Simulation summary

Formula, System, Theory, Remark, Thermochemical threshold energy at 0 K [eV]
the gas-phase dissociative electron attachment e⁻ + NbOF → NbO⁻ + F, -, ωB97M-V//ωB97X-D3(BJ), not checked against measurements, 4.70
gas-phase dissociative electron attachment e⁻ + Mg(NH2)(OiPr) → Mg(NH2) + OiPr⁻, -, r2SCAN-D4//ωB97X-D3(BJ), not checked against measurements, 2.22
gas-phase DEA channel CF3CH2OH + e⁻ → CF3 + CH2OH⁻, "parent molecule: 2,2,2-trifluoroethanol", CCSD(T)//ωB97X-D3(BJ), not checked against measurements, 4.31
gas-phase ion-pair formation e⁻ + SiCpCl → SiCp⁺ + Cl⁻ + e⁻, -, r2SCAN-D4//ωB97X-D3(BJ), not checked against measurements, 6.00
gas-phase dissociative electron attachment e⁻ + AlCl2(dmp) → AlCl2⁻ + dmp, dmp: 3-dimethylaminopropyl, r2SCAN-D4//ωB97X-D3(BJ), not checked against measurements, 2.35
gas-phase ion-pair formation e⁻ + SiMe(NHMe) → Si(NHMe)⁺ + CH3⁻ + e⁻, -, CCSD(T)//ωB97X-D3(BJ), not checked against measurements, 9.67
the gas-phase dissociative ionization e⁻ + NsBu2 → CH3CHNCH(CH3)CH2CH3⁺ + C2H5 + 2 e⁻, parent molecule: di-sec-butylaminyl radical, B2GP-PLYP-D3(BJ)//ωB97X-D3(BJ), not checked against measurements, 9.07
dissociative attachment process e + SiH2FI → I + SiH2F⁻ in the gas phase, -, CCSD(T)//ωB97X-D3(BJ), not checked against measurements, 1.79